Simulation summary

cubic Hf6Ni16Si7 (Fm-3m)
functional: r2SCAN meta-GGA
nearest-neighbour Ni–Si distance: 2.31 Å
nearest-neighbour Hf–Ni distance: 2.73 Å

tetragonal BaMgIrAl2 (P4/mmm)
functional: r2SCAN meta-GGA
nearest-neighbour Ir–Al distance: 2.41 Å
nearest-neighbour Mg–Ir distance: 2.55 Å
nearest-neighbour Ba–Mg distance: 3.41 Å

Y2NiRhAl (Imm2)
functional: r2SCAN meta-GGA
nearest-neighbour Ni–Al distance: 2.49 Å
nearest-neighbour Rh–Al distance: 2.58 Å
nearest-neighbour Y–Ni distance: 2.87 Å

rhombohedral K2TlSbCl6 (R3)
functional: r2SCAN+rVV10
nearest-neighbour Sb–Cl distance: 2.60 Å
nearest-neighbour K–Cl distance: 3.09 Å
nearest-neighbour Tl–Cl distance: 3.11 Å

triclinic C32H36AsClNO4Rh (P1)
functional: r2SCAN+rVV10
nearest-neighbour H–Cl distance: 2.25 Å

monoclinic LuYSi2O7 (C2)
functional: r2SCAN meta-GGA
nearest-neighbour Si–O distance: 1.62 Å
nearest-neighbour Lu–O distance: 2.20 Å
nearest-neighbour Y–O distance: 2.24 Å

triclinic Ni2Pt (P1)
functional: r2SCAN meta-GGA
closest Ni–Ni contact distance: 2.50 Å
nearest-neighbour Ni–Pt distance: 2.51 Å

monoclinic CsBi(CO3)2 (C2/c)
functional: r2SCAN meta-GGA
nearest-neighbour C–O distance: 1.24 Å
nearest-neighbour Bi–O distance: 2.34 Å
nearest-neighbour Cs–O distance: 3.02 Å

Cu3Al (P4/mmm)
functional: r2SCAN meta-GGA
closest Cu–Cu contact distance: 2.49 Å
nearest-neighbour Cu–Al distance: 2.53 Å

triclinic RbNpI2Br6 (P-1)
functional: r2SCAN+rVV10
nearest-neighbour Np–Br distance: 2.67 Å
closest I–I contact distance: 2.74 Å
nearest-neighbour Rb–Br distance: 3.52 Å

monoclinic Li3RaSb2 (C2/m)
functional: r2SCAN+rVV10
nearest-neighbour Li–Sb distance: 2.77 Å
closest Li–Li contact distance: 2.84 Å
nearest-neighbour Ra–Sb distance: 3.63 Å

orthorhombic neodymium cobaltite
functional: r2SCAN+U
nearest-neighbour Co–O distance: 1.92 Å
nearest-neighbour Nd–O distance: 2.35 Å

rhombohedral BaCaMg17 (R3m)
functional: r2SCAN meta-GGA
closest Mg–Mg contact distance: 3.02 Å
nearest-neighbour Ca–Mg distance: 3.62 Å
nearest-neighbour Ba–Mg distance: 3.73 Å

monoclinic Ba3PdZn3 (C2/m)
functional: r2SCAN meta-GGA
nearest-neighbour Pd–Zn distance: 2.64 Å
closest Zn–Zn contact distance: 2.88 Å
nearest-neighbour Ba–Zn distance: 3.27 Å

K2Cu2SeS (Amm2)
functional: r2SCAN+rVV10
nearest-neighbour Cu–S distance: 2.15 Å
nearest-neighbour Cu–Se distance: 2.27 Å
nearest-neighbour K–S distance: 3.18 Å
nearest-neighbour K–Se distance: 3.24 Å

monoclinic Y2SiSe (C2/c)
functional: r2SCAN meta-GGA
nearest-neighbour Y–Si distance: 2.86 Å
nearest-neighbour Y–Se distance: 2.94 Å

rhombohedral SrTc2O8 (R-3)
functional: r2SCAN meta-GGA
nearest-neighbour Tc–O distance: 1.71 Å
nearest-neighbour Sr–O distance: 2.53 Å

cubic VCo10B3 (Fm-3m)
functional: r2SCAN meta-GGA
nearest-neighbour Co–B distance: 2.06 Å
nearest-neighbour V–Co distance: 2.33 Å

tetragonal C3H6N2O (I41/a)
functional: r2SCAN+rVV10
nearest-neighbour H–N distance: 1.02 Å
nearest-neighbour C–H distance: 1.09 Å
nearest-neighbour C–O distance: 1.24 Å

Pt5AuP (P4/mmm)
functional: r2SCAN meta-GGA
nearest-neighbour Pt–P distance: 2.42 Å
nearest-neighbour Pt–Au distance: 2.76 Å

monoclinic nickel cobalt cyclotetraphosphate (C2/c)
functional: r2SCAN+U
nearest-neighbour P–O distance: 1.47 Å
nearest-neighbour Ni–O distance: 2.01 Å
nearest-neighbour Co–O distance: 2.02 Å

cubic Er5Mg24 (I-43m)
functional: r2SCAN meta-GGA
closest Mg–Mg contact distance: 2.86 Å
nearest-neighbour Er–Mg distance: 3.21 Å

orthorhombic MgNi14Ir (Amm2)
functional: r2SCAN meta-GGA
closest Ni–Ni contact distance: 2.45 Å
nearest-neighbour Mg–Ni distance: 2.50 Å
nearest-neighbour Ni–Ir distance: 2.50 Å

tetragonal Ca2PdPt3As4 (P-4m2)
functional: r2SCAN meta-GGA
nearest-neighbour Pt–As distance: 2.43 Å
nearest-neighbour Pd–As distance: 2.57 Å
nearest-neighbour Ca–As distance: 3.30 Å